Calculated properties

| formula | system | functional | remark | number of gauche bonds in the tails [per cell] | mean number of bonds to the surface [per molecule] | mean bond length from the molecule's O to the surface's Al [Å] |
|---|---|---|---|---|---|---|
| bare α-Al2O3(0001) | ordered monolayer of the phosphonic acid C6H6F9O3P (R-PO(OH)2 → RPO3H* + H*, R = 1H,1H,2H,2H-perfluorohexyl, H* on a surface anion), 2.56 molecules per nm², 1 per cell | rev-vdW-DF2 | protons moved, so the layer isn't quite the equation's product; includes a rearrangement of the surface | 0 | 3 | 1.82 |